Computed values

orthorhombic intermetallic Co$_5$Al$_6$ (Immm), under uniaxial strain of -0.8% in the [100] direction / hybrid DFT (HSE06) / density of states within about 0.4 eV of the Fermi energy 0.249 states/eV per atom / E$_{strained}$ − E$_{unstrained}$ 0.826 meV atom⁻¹ / uniaxial normal stress (compression negative) -2.739 GPa
FePt2Ni8 (C2/m) / DFT (PBEsol) / density of states within about 0.4 eV of the Fermi energy 1.229 states/eV per atom / spin polarisation of the electronic states near the Fermi level -47.24 % / largest local magnetic moment (spin contribution) 2.859 μB
monoclinic tantalum zirconium carbide (TaZrC$_2$) (C2/m) / DFT (r2SCAN) / density of states within about 0.4 eV of the Fermi energy 0.265 states/eV per atom
orthorhombic intermetallic MnFeSn (Pnma), -2.4% isotropic strain within the (001) plane / DFT (PBEsol) / density of states within about 0.4 eV of the Fermi energy 0.811 states/eV per atom / spin polarisation of the electronic states near the Fermi level -34.73 % / largest local magnetic moment (spin contribution) 2.650 μB / E$_{strained}$ − E$_{unstrained}$ 13.90 meV atom⁻¹ / average of the two in-plane principal stresses (tension taken as positive) -6.586 GPa
orthorhombic intermetallic MgPd$_4$Zn$_2$Ga (Cmmm) / BEEF-vdW / density of states within about 0.4 eV of the Fermi energy 0.320 states/eV per atom
CSi7 (R-3m) / WC / density of states within about 0.4 eV of the Fermi energy 0.110 states/eV per atom
orthorhombic intermetallic MnFeCo$_3$Ni$_3$ (Cccm), +1% isotropic strain within the (001) plane / DFT (r2SCAN) / density of states within about 0.4 eV of the Fermi energy 0.682 states/eV per atom / spin polarisation of the electronic states near the Fermi level -57.11 % / largest local magnetic moment (spin contribution) 3.535 μB / E$_{strained}$ − E$_{unstrained}$ 1.239 meV atom⁻¹ / average of the two in-plane principal stresses (tension taken as positive) 1.648 GPa
rhombohedral intermetallic TaCo$_3$ (R$\bar{3}$m) / N12 / density of states within about 0.4 eV of the Fermi energy 1.120 states/eV per atom
Sc6Bi2SbS3 (C2/m), on the lattice of Sc6Bi2SbSe3 / DFT (PBEsol) / density of states within about 0.4 eV of the Fermi energy 0.537 states/eV per atom
L21 NbRu$_2$Al / DFT-LDA / density of states within about 0.4 eV of the Fermi energy 0.129 states/eV per atom
orthorhombic Ir$_3$SiO$_8$ (Immm), in the unit cell of Ir$_3$RuO$_8$ / DFT-LDA / density of states within about 0.4 eV of the Fermi energy 0.429 states/eV per atom
monoclinic Ti$_2$Re$_2$S$_7$Te (Pm), in the unit cell of W$_2$Re$_2$S$_7$Te / rVV10 / density of states within about 0.4 eV of the Fermi energy 0.364 states/eV per atom / VRH shear modulus G 26.61 GPa / VRH Young's modulus 68.07 GPa / Poisson's ratio (Hill) 0.279
tetragonal PI$_5$ (P4/nmm) / HSE06+D3(BJ) (remark: doubtful) / density of states within about 0.4 eV of the Fermi energy 0.452 states/eV per atom
monoclinic Zr$_4$Ta$_4$SiGe$_3$ (Pm), in the unit cell of Zr$_4$Mo$_4$SiGe$_3$ / hybrid DFT (HSE06) / density of states within about 0.4 eV of the Fermi energy 0.399 states/eV per atom
tetragonal intermetallic Pd$_3$PtCu$_4$ (P4/mmm), ordered, space group P4/mmm, 50% unlike pairs / DFT (r2SCAN) / density of states within about 0.4 eV of the Fermi energy 1.091 states/eV per atom / relative energy vs. Im$\bar{3}$m ordering 3.735 meV atom⁻¹
monoclinic lanthanum thallium sulfide (LaTlS$_2$) (P2/m), ordered, space group P2/m, 67% unlike pairs / hybrid DFT (HSE06) / density of states within about 0.4 eV of the Fermi energy 0.217 states/eV per atom
Co10FeCu (Cm) / DFT (PBEsol) / density of states within about 0.4 eV of the Fermi energy 1.042 states/eV per atom / spin polarisation of the electronic states near the Fermi level -50.81 % / largest local magnetic moment (spin contribution) 2.442 μB
tetragonal intermetallic CuInSn (P4/nmm) / r2SCAN-L / density of states within about 0.4 eV of the Fermi energy 0.354 states/eV per atom
trigonal Nb$_2$W$_2$S$_7$Se (P3m1), under +3.6% shear between [1$\bar{1}$00] and [0001] / GFN1-xTB (tight binding) / density of states within about 0.4 eV of the Fermi energy 0.550 states/eV per atom
orthorhombic scandium bismuth selenide (Sc$_4$BiSe$_3$) (Cmmm) / hybrid DFT (HSE06) / density of states within about 0.4 eV of the Fermi energy 0.422 states/eV per atom
trüstedtite (Ni$_3$Se$_4$), (001) in-plane biaxial strain of +1.5%, no out-of-plane cell relaxation / DFT-LDA / density of states within about 0.4 eV of the Fermi energy 0.675 states/eV per atom
orthorhombic Al$_8$SiCN$_4$S$_2$ (Amm2) / DFT-LDA / density of states within about 0.4 eV of the Fermi energy 0.125 states/eV per atom
tetragonal strontium scandium oxide (Sr$_3$Sc$_2$O$_7$) (I4/mmm) / DFT (r2SCAN) (remark: doubtful: the average over energy may be far from the value at the Fermi level itself, and can even change the other way) / density of states within about 0.4 eV of the Fermi energy 0.914 states/eV per atom
orthorhombic intermetallic GdCoAl$_4$ (Cmcm) / DFT (PBEsol) / density of states within about 0.4 eV of the Fermi energy 0.433 states/eV per atom / spin polarisation of the electronic states near the Fermi level -9.56 % / largest local magnetic moment (spin contribution) 6.802 μB